crystal; symmetry; system; method; remark; result
VN; P-6m2; Mo atom occupying a vanadium lattice site; r2SCAN meta-GGA; not checked against measurements; heat of solution of molybdenum (references: bulk Mo and bulk V) 1.29 eV
vitreous Na2Si2O5; -; one H2O molecule, deepest energy well in a single cell, centered 1.88 Å from the closest atom of the undisturbed matrix, with a closest contact of 1.55 Å between H and O; PBE0-D3(BJ) on r²SCAN+rVV10 geometries; "not checked against measurements; a learned potential made the glass; bonds of the glass change; for the intact gas, which may also react with the glass"; dissolution energy (referenced to the free gas, negative if favorable) -1.25 eV